DFT results

We ran GGA-PBEsol on a neutral Nb vacancy (site 2 of 2) in Nb4VS8 (space group P63/mmc) (26-atom cell, from the pure elements) and found that its E_form is 5.42 eV.
When Y3Fe2 intermetallic (space group P63/m) is calculated with MACE-MPA-0 (machine-learned potential), the C44 is 24.73 GPa, the highest zone-center phonon frequency of the computed cell is 345.1 cm⁻¹, the polycrystalline Poisson's ratio ν (Hill average) is 0.328, the polycrystalline longitudinal elastic wave velocity v_l is 4.011 km s⁻¹, the S-wave velocity of the polycrystalline material is 2.030 km s⁻¹ and the Debye temperature derived from elastic moduli is 238.2 K.
When a Sb(Ti) center (site 1 of 2) in HfZrTi2O8 (hafnium zirconium titanium oxide) (space group Imm2) (on 1 of 6 sublattice sites) is calculated with GGA-PBE, the substitution energy E_sub is 5.69 eV.
We ran BLYP on the (001) surface plane of C54 titanium disilicide (10.6 Å thick film) (remark: doubtful: it includes the strain energy of another functional's geometry) and found that its γ_surf is 1.33 J m-2.
We ran MACE-MPA-0 (machine-learned potential) on CuAl7 intermetallic (space group Cmmm) and found that its average volume per atom is 15.8 Å^3/atom.
When a two-dimensional (2D) nanosheet of Ge2SSe (space group Pm) (layer number N = 1) is calculated with rev-vdW-DF2, the CBM effective mass is 0.23 m0.
We ran r²SCAN on a two-dimensional (2D) nanosheet of In4Se3S (space group C2/m) (2L) and found that its electron affinity (EA) is 4.38 eV.
We ran GGA-PBEsol on AuCuSn2 (space group P-3m1) and found that its average volume per atom is 20.3 Å^3/atom.
When the (001) surface of W2Mo (space group Fmmm) (13.4 Å film) is calculated with GGA-PBE, the calculated electronic band gap is 0.00 eV.
When the (0001) surface of Lu2O3 (space group P-3m1) (16.9 Å film) is calculated with GGA-PBE, the calculated electronic band gap is 3.87 eV. In experiments on bulk Lu2O3 (cubic, Ia-3), the band gap is 5.8 eV.
We ran GGA-PBEsol on a N(i)⁰ center in B1 scandium nitride (Sc-rich case, periodic cell with 54 atoms) and found that its E_form is 7.63 eV.
When the (100) surface of Na3BiO4 (space group I-42m) (10.5 Å film) is calculated with LDA, the IP is 5.82 eV.
We ran GGA-PBE on the (110) surface plane of LiTiO2 (lithium titanium oxide) (space group P4/mmm) (8.4 Å thick film) and found that its average nearest-neighbor distance is 1.993 Å, its extent of the slab's atomic coordinates along the surface normal is 6.508 Å and its minimum interatomic distance is 1.989 Å.
When the (001) surface plane of IrPtSi2 (iridium platinum silicide) (space group P21/m) (6.0 Å thick film) is calculated with r2SCAN+SOC (remark: doubtful: it includes the strain energy of another functional's geometry), the γ_surf is 1.98 J m-2.
When CdH2O2 (space group P-3m1) is calculated with r2SCAN+rVV10, the lattice parameter a is 3.511 Å and the c lattice constant is 4.551 Å. As measured, it has a = 3.475, c = 4.67 Å.
When the (110) surface plane of Pd2GeSi (space group P4/mmm) (8.6 Å thick film) is calculated with GGA-PBEsol, the E_vac − E_F is 4.60 eV.